DFT results

interstitial O at the asymmetric 53-degree grain boundary (12 -10 -2 3)/(-4 -6 10 13) in hcp Ru, ML-potential energy ranking 153 of 161 (1 = lowest energy), solute loading 0.77 atoms per nm² / RPBE (remark: not checked against measurements) / segregation energy E_seg, referenced to the lowest-energy site in bulk Ru (negative means segregation is favorable): 0.42 eV